Q: What does r2SCAN on HSE06 geometries give for a substitutional S impurity at the O site paired with a substitutional S impurity at the O site in ZnO (charge +1, spin 1/2, about Cs symmetry, nucleus: Zn with 3 O at 1.94 to 1.95 Å and 1 S at 2.28 Å, 2.28 Å from the atom with the most spin, mean of 2 alike) (remark: this charge is never the stable one)?
A: The ⁶⁷Zn quadrupolar coupling constant CQ is 14.6 MHz and the local spin population from Voronoi analysis is 0.004 electrons.